DFT-PBEsol run on Fe1 Os1 S6 Sr1 (P-31m, No. 162) finished: ρ = 5.138 g cm⁻³, average nearest-neighbor distance = 2.349 Å, unit-cell parameter a = 6.206 Å, length of lattice vector c = 10.20 Å, average S-site bond length (2 nearest neighbors) = 2.277 Å
DFT-r2SCAN run on C1 In2 N1 Sc6 (P4/mmm, No. 123) finished: density of electronic states g(E) within roughly 0.2 eV on either side of the Fermi level = 0.370 states/eV per atom
DFT-PBEsol run on Au1 Ba2 N1 (Cmcm, No. 63), ε_biax = +2% in the (001) plane, all other strains zero finished: strain energy per atom = 5.949 meV/atom, mean in-plane stress σ∥ (positive = tensile) = 1.877 GPa
DFT-r2SCAN run on Ba1 N3 Os1 (Pmc2_1, No. 26) finished: ρ = 6.525 g cm⁻³, average nearest-neighbor distance = 1.770 Å, unit-cell parameter a = 4.171 Å, b lattice parameter = 7.393 Å, length of lattice vector c = 6.100 Å, average Os-site bond length (3 nearest neighbors) = 1.851 Å
HISS run on C14 Laves phase TiCr2, biaxially strained by -2% in the (0001) plane finished: theoretical energy gap = 0.00 eV
DFT-PBEsol run on YLuLa2O6 (P-3m1) (remark: doubtful) finished: direction-averaged hole mass mh (harmonic mean) = 4.324 m_0
rev-vdW-DF2 run on Hf1 S6 Zr2 (C2/m, No. 12) finished: direction-averaged hole mass mh (harmonic mean) = 0.705 m_0
DFT-PBEsol run on As2 Bi6 In3 Sb1 (C2/m, No. 12) finished: formation energy from the elements = 0.07 eV atom⁻¹
SevenNet-l3i5 (machine-learned potential) run on In4 S4 Si1 (Cc, No. 9), +2% strain along [010], no Poisson relaxation finished: strain energy per atom = 0.644 meV/atom, uniaxial stress (+ tensile, − compressive) = 0.363 GPa
DFT (LDA) run on Au1 Ba2 Co1 N2 (Pmmm, No. 47) finished: total magnetic moment per atom = 0.00 μB/atom
DFT-r2SCAN run on Sr2Ni3O5 (Cmmm) finished: mean atomic volume = 12.9 Å³ per atom
optB88-vdW run on Co1 Ni3 (P4/nmm, No. 129) (remark: doubtful: it includes the strain energy of another functional's geometry) finished: formation energy from the elements = 0.01 eV atom⁻¹
SevenNet-l3i5 (machine-learned potential) run on Ba1 Cd1 P2 Sr1 (Cmc2_1, No. 36) (remark: without LO-TO splitting) finished: highest optical phonon frequency at Γ = 238 cm⁻¹
SCAN+rVV10 run on indium(III) oxide (C2/m, No. 12), under an applied pressure of 5 GPa finished: direction-averaged hole mass mh (harmonic mean) = 1.202 m_0
DFT-PBEsol run on Cr1 F6 Ra1 (R-3m, No. 166), at the lattice parameters of RaMoF6 finished: total magnetic moment per atom = 0.25 μB/atom
DFT-HSE06 run on ordered NaInAs0.75P0.25 (P1, No. 1) finished: theoretical minimum direct band gap = 0.965 eV, direction-averaged hole mass mh (harmonic mean) = 0.453 m_0
SCAN run on VFe2Al (Fm-3m), -1% biaxial strain in the (001) plane finished: strain energy per atom = 4.233 meV/atom, mean in-plane stress σ∥ (positive = tensile) = -5.878 GPa
PET-OMAD-S (machine-learned potential) run on ordered Zr2ZnIn0.25Ga0.75 (Immm, No. 71), biaxially strained by -3% in the (010) plane finished: mean atomic volume = 17.9 Å³ per atom
DFT-HSE06 run on Ca2 Ru2 Zn1 (Immm, No. 71) finished: density of electronic states g(E) within roughly 0.2 eV on either side of the Fermi level = 0.268 states/eV per atom
r²SCAN+rVV10 run on ordered CrSeCl0.5I0.5 (Pmm2, No. 25), biaxially strained by +2% in the (001) plane finished: highest spin moment of any atom = 3.179 Bohr magnetons, strain energy per atom = 7.220 meV/atom, mean in-plane stress σ∥ (positive = tensile) = 2.349 GPa
r²SCAN+D3(BJ) run on C2H6Cl5TaSe (Cmc2_1, No. 36) finished: ρ = 3.007 g cm⁻³, average nearest-neighbor distance = 1.636 Å, unit-cell parameter a = 8.030 Å, b lattice parameter = 11.89 Å, length of lattice vector c = 10.81 Å, average Se-site bond length (2 nearest neighbors) = 1.947 Å
DFT-HSE06 run on Au1 Fe2 Ni4 Pd1 (P4/mmm, No. 123) finished: total magnetic moment per atom = 1.31 μB/atom
WC run on Y4GeBiSe2 (Imma), at 1 GPa finished: density of electronic states g(E) within roughly 0.4 eV on either side of the Fermi level = 0.284 states/eV per atom
MACE-MPA-0+D3(BJ) (machine-learned potential) run on silver perrhenate (I4_1cd, No. 110) finished: K0 = 32 GPa [experiment: AgReO4 (I41/a): bulk modulus 31 GPa]
DFT-PBEsol run on PtAl4Ge (P4/mmm) finished: formation energy from the elements = -0.46 eV atom⁻¹
DFT-PBEsol run on Ca3 Hf1 O8 Sr3 (C2/m, No. 12) (remark: doubtful) finished: direction-averaged hole mass mh (harmonic mean) = 1.139 m_0
DFT-PBEsol run on Cs1 Sc1 Se2 (R-3m, No. 166) finished: second-order elastic constant C13 = 25.25 GPa, second-order elastic constant C33 = 91.86 GPa, second-order elastic constant C44 = 27.52 GPa, Poisson's ratio νH in the Hill approximation = 0.247, vL (polycrystal) = 3.929 km/s, polycrystalline shear wave velocity = 2.276 km/s
DFT-r2SCAN run on ordered AlP0.5Sb0.5 (Ama2, No. 40) finished: formation energy from the elements = -0.43 eV atom⁻¹
DFT (LDA) run on HgB2C8N8 (P-3m1), on the lattice of ZnB2C8N8 finished: theoretical minimum direct band gap = 4.501 eV
DFT-PBEsol run on C2 Ni1 O6 Pb1 (R-3m, No. 166), under an applied pressure of 5 GPa finished: mean atomic volume = 10.8 Å³ per atom
ωB97X run on Ba2 N2 Os1 (I4/mmm, No. 139) finished: mean atomic volume = 23.7 Å³ per atom
DFT (LDA) run on beta-oxygen finished: mean atomic volume = 14.0 Å³ per atom